Ta2AlC [#194], Zn atom occupying a C lattice site (ZnC)
functional: r2SCAN meta-GGA
magnetic moment of Zn: 0 μB
relaxation volume: 13.6 Å³
shortest Zn-Ta distance: 2.36 Å